First-principles data

SrPbO2 (space group Pmmn) | r2SCAN meta-GGA | computed electronic band gap: 1.48 eV
Ba2Mg3CdSb4 (space group C222) | SCAN | computed electronic band gap: 0.37 eV
MoNiRu (space group P-6m2), on the lattice of MoNiCu | LDA (VWN) | computed electronic band gap: 0.00 eV
AuAlS2 (space group C2/c), +0.75% biaxial strain in the (001) plane | GW (G₀W₀@HSE06) | computed electronic band gap: 1.59 eV
AgLa$_2$Mg (space group Fm$\bar{3}$m) | HSE06 hybrid DFT | computed electronic band gap: 0.00 eV
m-hafnium(IV) oxide, +1% axial strain in the [001] direction | evGW0@PBEsol | computed electronic band gap: 6.01 eV [measured: unstrained HfO2 (monoclinic, P21/c): band gap = 6.0 eV (approximate)]
Ag$_2$EuZn$_2$ (space group I4/mmm) | DFT (PBEsol) | computed electronic band gap: 0.00 eV
I$_4$KNaTl$_2$ (space group P2/m), +3% axial strain in the [100] direction | evGW@r2SCAN | computed electronic band gap: 4.82 eV
stannite Cu$_2$GeHgS$_4$ (space group I$\bar{4}$2m), -2.25% axial strain in the [110] direction | HSE06 hybrid DFT | computed electronic band gap: 1.24 eV [measured: unstrained Cu2GeHgS4 (high-temperature orthorhombic, Pmn21): band gap = 1.6 eV]
HfN$_3$VW (space group Imm2) | HSE06 hybrid DFT | computed electronic band gap: 0.00 eV
Cu$_3$Ga$_2$InTe$_6$ (space group Cm) | DFT (PBEsol) | computed electronic band gap: 0.00 eV
ordered Sc$_2$Te$_{0.5}$Se$_{2.5}$ (space group C2) | HSE06 hybrid DFT | computed electronic band gap: 1.73 eV
LaLu2Y3Bi6 (space group C2/m) | r2SCAN meta-GGA | computed electronic band gap: 0.00 eV
As$_3$Ga$_4$In$_2$NSb$_2$ (space group P1) | HSE12 | computed electronic band gap: 0.16 eV
β-trisilicon tetranitride (space group P6$_3$/m), -2% axial strain in the [0001] direction | HSE06 hybrid DFT | computed electronic band gap: 5.97 eV [measured: unstrained Si3N4 (amorphous): band gap = 5.0 eV (approximate value)]
BeCuInSe3 (space group Cm), on the lattice of BeCuGaSe3 | PBE0 | computed electronic band gap: 2.35 eV